Q: What does a collision-limit estimate on r2SCAN-D4//PBE0-D3(BJ) give for the gas-phase reaction Cu(hfac)2(SMe2) → Cu(hfac)2 + Me2S (hfac: hexafluoroacetylacetonato) (remark: not checked against measurements)?
A: The upper-limit estimate of log10(k∞ / s⁻¹) at T = 200 °C is 11.7 and the upper-limit estimate of log10(k∞ / s⁻¹) at T = 300 °C is 12.8.

Task: estimate the a collision-limit estimate on PBE0-D3(BJ) result for the gas-phase reaction V(iPr)4 → V(iPr)3 + iPr (remark: not checked against measurements).
Answer: upper-limit estimate of log10(k∞ / s⁻¹) at T = 200 °C 0.2, upper-limit estimate of log10(k∞ / s⁻¹) at T = 300 °C 3.6 and upper-limit estimate of log10(k∞ / s⁻¹) at T = 400 °C 6.0

Task: estimate the a collision-limit estimate on r2SCAN-D4//PBE0-D3(BJ) result for the gas-phase reaction WPhF5 → WF5 + Ph (remark: not checked against measurements).
Answer: upper-limit estimate of log10(k∞ / s⁻¹) at T = 200 °C -8.1, upper-limit estimate of log10(k∞ / s⁻¹) at T = 300 °C -3.2 and upper-limit estimate of log10(k∞ / s⁻¹) at T = 400 °C 0.2

Task: estimate the a collision-limit estimate on ωB97M(2)//PBE0-D3(BJ) result for the gas-phase reaction SnMe3(iPr-amd) → SnMe3 + iPr-amd (iPr-amd: N,N'-diisopropylacetamidinato) (remark: not checked against measurements).
Answer: upper-limit estimate of log10(k∞ / s⁻¹) at T = 200 °C -14.0, upper-limit estimate of log10(k∞ / s⁻¹) at T = 300 °C -8.0 and upper-limit estimate of log10(k∞ / s⁻¹) at T = 400 °C -3.7